Q: What does r²SCAN+rVV10 give for interstitial C in α-As2Te3 [C2/m] (remark: this charge state isn't settled)?
A: The carbon Bader net charge at a total defect charge of -2 is -1.15 e.

Q: What does r2SCAN meta-GGA give for a substitutional C impurity at the In site (C_In) in ordered In0.25Al0.75As [#215] (an ordered alloy)?
A: The carbon Bader net charge at a total defect charge of +1 is -0.81 e, the carbon Bader net charge at a total defect charge of 0 is -0.66 e and the carbon Bader net charge at a total defect charge of -1 is -0.54 e.

Q: What does LAK give for the C_N substitution in amorphous HfO2 and amorphous SiO2 stacked between TiN(001) electrodes with 1.7 more O atoms per nm² (in the electrode's outer plane at interface 1 (with the amorphous HfO2), at a site bonded to 5 Ti, 8.6×10¹³ per cm²) (remark: one site in one model)?
A: The Bader effective charge of the C atom (negative = electrons gained) is -1.86 e.